Computed values

[HSEsol] Eu₂Pd₄AsP₃ in #38: computed bandgap = 0.00 eV
[DFT-r2SCAN] Ge₂Si₃C₂ in #160, at p = 6 GPa: wavenumber of the lowest-lying optical phonon at the Brillouin zone centre (negative if imaginary) = 51.74 cm-1
[r2SCAN+SOC] Li₂PdAl in #216: DOS within ~0.2 eV of EF = 0.351 states/eV per atom, mean Fermi velocity ⟨vF⟩ = 8.926 10⁵ m/s
[DFT-HSE06] CdH4O2BrCl in Cm, on the lattice of MgH4O2BrCl: computed bandgap = 4.65 eV
[DFT-r2SCAN] MgSn₂ in #155: unscreened plasma energy averaged over polarisation directions = 7.848 eV, ab-plane unscreened plasma frequency = 8.418 eV, direction-averaged ρλ = 9.414 10⁻¹⁶ Ω m², basal-plane ρλ = 8.597 10⁻¹⁶ Ω m², ρ0λ along c = 11.62 10⁻¹⁶ Ω m²
[PBEsol+DMFT] Sc₂TiGeN in #123: largest long-lived d-shell local moment in the paramagnetic state = 0.480 Bohr magnetons, maximum instantaneous local moment of a d shell = 1.628 Bohr magnetons, quasiparticle mass renormalization = 1.373
[DFT-PBEsol] ZrCu₄Ga in #216: DOS within ~0.4 eV of EF = 0.588 states/eV per atom, isotropic shear modulus μ (Hill approximation) = 22.65 GPa, aggregate Young's modulus Y (VRH) = 64.66 GPa, C11 = 152.5 GPa, C12 = 146.7 GPa, C44 = 62.21 GPa
[HSEsol] Ti₂CuGe in #123, (001) in-plane biaxial strain of -0.5%: DOS within ~0.2 eV of EF = 0.672 states/eV per atom, mean Fermi velocity ⟨vF⟩ = 3.455 10⁵ m/s, elastic strain energy = 0.438 meV per atom, direction-averaged in-plane stress σip (positive for tension) = -0.925 GPa
[DFT-PBEsol] Ru2Co2PtNi in P4/mmm: formation energy per atom = 0.22 eV per atom
[PET-MAD-S 1.6 (machine-learned potential)] RbNaMg₂P₂ in #99: volume per atom = 25.2 Å3/atom
[r2SCAN+SOC] TiRuC in #31: DOS within ~0.2 eV of EF = 0.433 states/eV per atom
[DFT-r2SCAN] Ti₃BC₃ in #123: DOS within ~0.2 eV of EF = 0.247 states/eV per atom